reaction Mo(acac)3* + O* → Mo(acac)2* + CH3C(O)2CHC(CH3)O* on Mo(110) precovered with 6.8 O per nm², 1.75 nm² cell, acac: acetylacetonate by r²SCAN+rVV10//rev-vdW-DF2 (remark: the same calculation in rev-vdW-DF2 missed its lab check on clean surfaces' barriers; a lower path, on which other bonds change too, may exist) → activation barrier from the separately adsorbed reactants 1.91 eV
reaction Ru(Me-amd)2(CO)2* + O* → Ru(CH3NC(CH3)NCH2)(Me-amd)(CO)2* + OH* on Ru(0001) precovered with 7.5 O per nm², 1.59 nm² cell, Me-amd: N,N'-dimethylacetamidinate by r²SCAN+rVV10//rev-vdW-DF2 (remark: the same calculation in rev-vdW-DF2 missed its lab check on clean surfaces' barriers) → activation barrier from the separately adsorbed reactants 1.64 eV
the reaction Ir(CH2CHCH2)2* + O* → Ir(CH2CHCH2)(CH2CHCH)* + OH* on Ir(100) by rev-vdW-DF2 (remark: this method missed its lab check) → activation barrier from the separately adsorbed reactants 0.79 eV